Simulation summary

HSE06-D3(BJ) on r2SCAN+rVV10 geometries predicts that a 4-layer stack of WS2 in AbA BcB AbA BaB stacking (sites lettered from the bottom, anions in capitals) (remark: not checked against measurements) has an electrostatic potential step (vacuum above minus below) of 1.1 mV and an out-of-plane 2D polarization (positive upward) of 0.010 pC/m. HSE06-D3(BJ) on r2SCAN+rVV10 geometries predicts that a bilayer of α-In2Se3-type Ga2Se3 (fourfold side down) in AbBcA AbBcA stacking (site letters run upward through the stack, cations lowercase and anions uppercase) (remark: not checked against measurements) has an electrostatic potential step (vacuum above minus below) of -2625.9 mV. optB86b-vdW predicts that an antiparallel bilayer of PtSe2 in AbC AcB stacking (under a vertical pressure of 1 GPa, sites lettered from the bottom, anions in capitals) (remark: not checked against measurements) has an electrostatic potential step (vacuum above minus below) of 97.6 mV, an interlayer shear mode of rigid layers of 20.9 cm-1, an interlayer breathing mode of rigid layers of 33.2 cm-1 and a mean electrostatic potential at the upper layer's atoms minus the lower's of 83.3 mV. HSE06-D3(BJ) on r2SCAN+rVV10 geometries gives a 5-layer-thick WSe₂ film stacked AbA-BcB-AbA-BaB-AbA (site letters run upward through the stack, cations lowercase and anions uppercase) (remark: not checked against measurements) an electrostatic potential step (vacuum above minus below) of 0.6 mV and an out-of-plane 2D polarization (positive upward) of 0.005 pC/m. HSE06-D3(BJ) on r2SCAN+rVV10 geometries predicts that a 4-layer stack of BN in Ab Ca Bc Cb stacking (site letters run upward through the stack, cations lowercase and anions uppercase) (remark: not checked against measurements) has an electrostatic potential step (vacuum above minus below) of -230.7 mV and an out-of-plane 2D polarization (positive upward) of -2.043 pC/m. rev-vdW-DF2 predicts that a parallel bilayer of PtSe2 on GaSe in AbbA AbC stacking (stacking listed bottom to top, anions in uppercase, layers strained to a common in-plane lattice constant) (remark: not checked against measurements) has an electrostatic potential step (vacuum above minus below) of -88.8 mV. rev-vdW-DF2 predicts that 2L SnS₂ with antiparallel AbC-AcB stacking order (compressive normal stress of 8 GPa across the layers, letters run bottom to top, capital letters denote anions) (remark: not checked against measurements) has an electrostatic potential step (vacuum above minus below) of 97.8 mV, an interlayer shear mode of rigid layers of 43.7 cm-1, an interlayer breathing mode of rigid layers of 71.1 cm-1 and a mean electrostatic potential at the upper layer's atoms minus the lower's of 97.3 mV. HSE06-D3(BJ) on r2SCAN+rVV10 geometries gives a 5-layer stack of MoS2 in AbA CaC AcA BaB AbA stacking (site letters run upward through the stack, cations lowercase and anions uppercase) (remark: not checked against measurements) an electrostatic potential step (vacuum above minus below) of 102.7 mV and an out-of-plane 2D polarization (positive upward) of 0.909 pC/m. HSE06-D3(BJ) on r2SCAN+rVV10 geometries gives a stack of WSe2, MoSe2 and WSe2 (bottom to top) in AbA CaC AbA stacking (sites lettered from the bottom, anions in capitals, strained to a common lattice) (remark: not checked against measurements) an electrostatic potential step (vacuum above minus below) of 0.0 mV and an out-of-plane 2D polarization (positive upward) of 0.000 pC/m. HSE06-D3(BJ) on r2SCAN+rVV10 geometries gives a parallel bilayer of PtSe2 on HfS2 midway between AbC AbC and AbC BcA stacking (stacking listed bottom to top, anions in uppercase, layers strained to a common in-plane lattice constant) (remark: not checked against measurements) an electrostatic potential step (vacuum above minus below) of -22.8 mV. optB86b-vdW gives 2L PtS₂ with antiparallel AbC-AcB stacking order (εxx = εyy = +4%, atomic planes listed from the bottom, A/B/C for anions and a/b/c for cations) (remark: not checked against measurements) an electrostatic potential step (vacuum above minus below) of 98.2 mV, an interlayer shear mode of rigid layers of 20.6 cm-1, an interlayer breathing mode of rigid layers of 33.0 cm-1 and a mean electrostatic potential at the upper layer's atoms minus the lower's of 90.0 mV. optB86b-vdW gives a parallel bilayer of PtSe2 on SnS2 in AbC CaB stacking (sites lettered from the bottom, anions in capitals, strained to a common lattice) (remark: not checked against measurements) an electrostatic potential step (vacuum above minus below) of -40.2 mV.